Task: estimate the optB88-vdW//rev-vdW-DF2 result for the reaction CH3OH* → CH3O* + H* on Ir(111) precovered with 1.9 (Cp) per nm² (1.61 nm² cell) (remark: the same calculation in rev-vdW-DF2 missed its lab check on clean surfaces' barriers; the layer has a lower arrangement that the search missed; any barrier to entering the layer is left out).
Answer: energy of the transition state relative to the gas-phase reactant 0.05 eV

Q: What does HISS give for substitutional N on an O site near the amorphous HfO2/amorphous InGaZn4O7 interface (interface 2, depth 5.5 Å into a-HfO2, 4 hafnium neighbors) (remark: one site in one model; shallow levels aren't counted; includes a wider rearrangement of the stack; a more oxidized form may be more stable)?
A: The stable charge with the Fermi level at the VBM of amorphous InGaZn4O7 is 5 e and the stable charge with the Fermi level at the CBM of amorphous InGaZn4O7 is -1 e.

Q: What does rev-vdW-DF2 give for the band of the antisymmetric N-C stretch of CH3 bonded to N (the highest in wavenumber of 3 such; one mode per cell) at the reacting site after the step HfCp(NMe2)3 → Hf(C5H5)(NMe2)2* + NMe2* on Si(100)-p(2×2) (clean, buckled dimers) (in-plane cell area of 1.2 nm²) (remark: not checked against measurements; the product may have lower forms)?
A: The infrared intensity (per cell, field normal to the surface) is 2.3 km/mol.

Task: estimate the LAK on r²SCAN geometries result for an In atom (bonded to 6 O at 2.05 to 2.57 Å) in a-InGaO (In:Ga = 1:1) (pristine structure from quench run 8) (remark: such values missed their lab check, which had only other elements; a learned potential made the glass).
Answer: quadrupole coupling C_Q of ¹¹⁵In 283 MHz